First-principles data

- AlAs$_{4}$B$_{3}$ [No. 160], +2% [1$\bar{1}$00] uniaxial strain: MS1 theoretical bandgap energy 0.35 eV
- gamma′-AlCo$_{3}$, under biaxial strain of +1.5% in the (001) plane: LDA orbital part of the moment on the most strongly magnetic element 0.092 μB
- Hf$_{2}$PdSi$_{2}$ [No. 12]: MACE-MPA-0 (machine-learned potential) Voigt–Reuss–Hill shear modulus 77.29 GPa, E$_{VRH}$ 200.0 GPa, VRH Poisson's ratio 0.294, polycrystalline longitudinal sound velocity 5.057 km/s, speed of sound (shear waves, polycrystal) 2.732 km/s, Debye temperature from elastic constants 355.4 K
- Heusler TiCo2Al [Fm-3m], +2% uniaxial strain along [001]: SevenNet-0 (machine-learned potential) elastic strain energy 0.919 meV per atom, applied uniaxial stress (σ > 0 for tension) 1.185 GPa
- LaN$_{4}$Sr$_{5}$ [No. 12], under biaxial strain of -0.5% in the (100) plane: PBEsol V/N 23.2 Å3/atom
- AlGa$_{4}$Ir [No. 140], under biaxial strain of -3.6% in the (001) plane: N12 V/N 15.3 Å3/atom
- Co3PtN [P-4m2]: PBEsol (remark: not the ground state) V/N 10.4 Å3/atom
- CsBrI6 [R-3m]: HSE06 theoretical lowest direct bandgap 1.908 eV, optical transition energy (median) 3.877 eV